Hf₄Mn (I4/m, No. 87) by DFT-r2SCAN => unscreened Drude plasma frequency ħω_p 3.27 eV, unscreened plasma energy (minimum over polarisation directions) 2.76 eV, energy of the lowest-lying plasmon 17.58 eV, solar absorptance α_s (opaque) 44 %, daylight transmittance of a 10 nm film 21 %, width of the energy range where the principal components of Re ε differ in sign 0.00 eV
Nb₃Bi (Pm3̄n, No. 223) by DFT-r2SCAN => unscreened Drude plasma frequency ħω_p 2.21 eV, energy of the lowest-lying plasmon 19.89 eV, solar absorptance α_s (opaque) 40 %, daylight transmittance of a 10 nm film 14 %, average interband ε₂ between 800 and 2500 nm 48
TaMnB₄ (P6/mmm, No. 191) by DFT-r2SCAN => unscreened Drude plasma frequency ħω_p 5.85 eV, unscreened plasma energy (minimum over polarisation directions) 5.63 eV, energy of the lowest-lying plasmon 23.93 eV, solar absorptance α_s (opaque) 42 %, daylight transmittance of a 10 nm film 26 %, width of the energy range where the principal components of Re ε differ in sign 0.00 eV
RhPd₅Zn₆ (Cmmm, No. 65) by DFT-r2SCAN => unscreened Drude plasma frequency ħω_p 5.96 eV, unscreened plasma energy (minimum over polarisation directions) 5.56 eV, localized surface plasmon resonance quality factor −ε_1/ε_2 at 633 nm 0.36, solar absorptance α_s (opaque) 36 %, daylight transmittance of a 10 nm film 33 %, width of the energy range where the principal components of Re ε differ in sign 0.00 eV
LuZn₃ (Pnma, No. 62) by DFT-r2SCAN => unscreened Drude plasma frequency ħω_p 4.18 eV, unscreened plasma energy (minimum over polarisation directions) 3.40 eV, energy of the lowest-lying plasmon 13.90 eV, localized surface plasmon resonance quality factor −ε_1/ε_2 at 633 nm 0.26, solar absorptance α_s (opaque) 38 %, daylight transmittance of a 10 nm film 22 %
La₃Y (Cmmm, No. 65) by DFT-r2SCAN => unscreened Drude plasma frequency ħω_p 3.67 eV, unscreened plasma energy (minimum over polarisation directions) 3.42 eV, energy of the lowest-lying plasmon 9.87 eV, localized surface plasmon resonance quality factor −ε_1/ε_2 at 633 nm 0.61, solar absorptance α_s (opaque) 28 %, daylight transmittance of a 10 nm film 21 %
Pd₆Sn₂Se (P6̄2m, No. 189) by DFT-r2SCAN => unscreened Drude plasma frequency ħω_p 4.15 eV, energy of the lowest-lying plasmon 13.44 eV, localized surface plasmon resonance quality factor −ε_1/ε_2 at 633 nm 0.38, solar absorptance α_s (opaque) 38 %, daylight transmittance of a 10 nm film 29 %, width of the energy range where the principal components of Re ε differ in sign 0.00 eV
Cu₄AuGe (Imma, No. 74) by DFT-r2SCAN => unscreened Drude plasma frequency ħω_p 6.89 eV, unscreened plasma energy (minimum over polarisation directions) 6.30 eV, energy of the lowest-lying plasmon 13.44 eV, localized surface plasmon resonance quality factor −ε_1/ε_2 at 633 nm 1.0, solar absorptance α_s (opaque) 26 %, daylight transmittance of a 10 nm film 29 %
CaNi₂Ir₃ (P6/mmm, No. 191) by DFT-r2SCAN => unscreened Drude plasma frequency ħω_p 4.99 eV, unscreened plasma energy (minimum over polarisation directions) 4.21 eV, energy of the lowest-lying plasmon 9.75 eV, localized surface plasmon resonance quality factor −ε_1/ε_2 at 633 nm 0.30, solar absorptance α_s (opaque) 29 %, daylight transmittance of a 10 nm film 14 %
Hf₂ZrSi (Cmcm, No. 63) by DFT-r2SCAN => unscreened Drude plasma frequency ħω_p 3.40 eV, unscreened plasma energy (minimum over polarisation directions) 2.09 eV, energy of the lowest-lying plasmon 17.45 eV, localized surface plasmon resonance quality factor −ε_1/ε_2 at 633 nm 0.07, solar absorptance α_s (opaque) 45 %, daylight transmittance of a 10 nm film 25 %
SrGa₂Sn₄ (Cmmm, No. 65) by DFT-r2SCAN => unscreened Drude plasma frequency ħω_p 5.21 eV, unscreened plasma energy (minimum over polarisation directions) 2.46 eV, energy of the lowest-lying plasmon 12.69 eV, localized surface plasmon resonance quality factor −ε_1/ε_2 at 633 nm 0.42, solar absorptance α_s (opaque) 31 %, daylight transmittance of a 10 nm film 15 %
Y₂IrAu₃Al₄ (P4̄m2, No. 115) by DFT-r2SCAN => unscreened Drude plasma frequency ħω_p 4.40 eV, unscreened plasma energy (minimum over polarisation directions) 3.16 eV, energy of the lowest-lying plasmon 15.00 eV, localized surface plasmon resonance quality factor −ε_1/ε_2 at 633 nm 0.42, solar absorptance α_s (opaque) 39 %, daylight transmittance of a 10 nm film 36 %
Sc₂MgZr (R3m, No. 160) by DFT-r2SCAN => unscreened Drude plasma frequency ħω_p 2.52 eV, unscreened plasma energy (minimum over polarisation directions) 1.25 eV, energy of the lowest-lying plasmon 13.34 eV, localized surface plasmon resonance quality factor −ε_1/ε_2 at 633 nm 0.65, solar absorptance α_s (opaque) 36 %, daylight transmittance of a 10 nm film 34 %
MgNb₃S₆ (P6₃22, No. 182) by DFT-r2SCAN => unscreened Drude plasma frequency ħω_p 2.41 eV, unscreened plasma energy (minimum over polarisation directions) 1.49 eV, energy of the lowest-lying plasmon 0.82 eV, spectral width of the transmission window above the plasmon 1.04 eV, solar absorptance α_s (opaque) 69 %, daylight transmittance of a 10 nm film 43 %
Pt₂ZnAl (I4/mmm, No. 139) by DFT-r2SCAN => unscreened Drude plasma frequency ħω_p 7.48 eV, unscreened plasma energy (minimum over polarisation directions) 6.10 eV, energy of the lowest-lying plasmon 18.54 eV, localized surface plasmon resonance quality factor −ε_1/ε_2 at 633 nm 0.55, solar absorptance α_s (opaque) 36 %, daylight transmittance of a 10 nm film 43 %
MgNb5O8 (P4/m) by DFT-r2SCAN => unscreened Drude plasma frequency ħω_p 2.41 eV, unscreened plasma energy (minimum over polarisation directions) 2.24 eV, energy of the lowest-lying plasmon 3.11 eV, threshold photon energy ħω_ib for interband absorption 0.41 eV, spectral width of the transmission window above the plasmon 0.00 eV, solar absorptance α_s (opaque) 65 %